With HSE06, we obtain for the La_Zr defect in monoclinic ordered Hf0.5Zr0.5O2 in Pc, monoclinic (ordered mixed crystal) an acceptor ionization energy (0/−) of 0.74 eV and an acceptor level (0/−) below Ec of 4.85 eV.

Calculations on the Vac_K defect in monoclinic K3PaSn2S6 in C2/m, monoclinic (at (x, y, z) = (0, 0.32, 0), Wyckoff 4g) with r²SCAN+rVV10 with HSE06 band edges yield an acceptor ionization energy (0/−) of 0.02 eV and an acceptor level (0/−) below Ec of 2.04 eV.

With HSE06, we obtain for the Be_B defect in LaSiBO5 stillwellite in P31, trigonal a donor level (+/0) above Ev of 0.92 eV, a donor ionization energy (+/0) of 6.25 eV, an acceptor ionization energy (0/−) of 0.95 eV and an acceptor level (0/−) below Ec of 6.22 eV.

With HSE06, we obtain for the Mg_Ga defect in luzonite-type In0.25Ga0.75P an acceptor ionization energy (0/−) of 0.06 eV and an acceptor level (0/−) below Ec of 1.99 eV.

Calculations on Si on Al's site in SrAl2Se4 in Cccm with DD-RSH-CAM (remark: further charges may be stable) yield a transition level (+/−) above Ev of 3.33 eV, a transition level (+/−) below Ec of 1.44 eV, a transition level (−/3−) above Ev of 4.19 eV and a transition level (−/3−) below Ec of 0.58 eV.

With HSE06, we obtain for interstitial La in La4N2Se3 in C2/c (remark: further charges may be stable) a triple donor level (3+/2+) above Ev of 1.91 eV, a triple donor level (3+/2+) below Ec of 0.48 eV, a transition level (2+/0) above Ev of 2.31 eV and a transition level (2+/0) below Ec of 0.08 eV.

Calculations on a F_i-F_i pair in monoclinic zirconia in P21/c, monoclinic with PBE0 (remark: the host may rearrange around F_i–F_i(0)) yield a transition level (0/2−) above Ev of 2.59 eV.

With r²SCAN+rVV10 with HSE06 band edges, we obtain for the Vac_S defect in triclinic ordered Sb2Se0.75S2.25 in P-1, triclinic (Wyckoff 2i, at 0.48 0.81 0.21 in direct coordinates) (remark: further charges may be stable) a transition level (2+/0) above Ev of 0.98 eV and a transition level (2+/0) below Ec of 0.70 eV.

With r²SCAN, we obtain for a Cl_C-Be_Si pair in 4H-silicon carbide in P63mc, hexagonal a donor level (+/0) above Ev of 2.11 eV and an acceptor ionization energy (0/−) of 2.43 eV.

With DD-RSH-CAM, we obtain for the H_i defect in tetragonal Sr3Te2S in I4/mmm, tetragonal a transition level (+/−) above Ev of 1.81 eV and a transition level (+/−) below Ec of 1.22 eV.

With r²SCAN+rVV10 with HSE06 band edges, we obtain for the Vac_Sn defect in 1T-tin disulfide (remark: further charges may be stable) a transition level (4+/2+) above Ev of 0.90 eV, a transition level (4+/2+) below Ec of 1.42 eV, a transition level (2+/0) above Ev of 0.96 eV, a transition level (2+/0) below Ec of 1.36 eV, a transition level (0/2−) above Ev of 2.09 eV and a transition level (0/2−) below Ec of 0.23 eV.

Calculations on the P_Si defect in tetragonal zirconium silicate in I41/amd, tetragonal with r²SCAN yield a transition level (+/−) above Ev of 4.79 eV.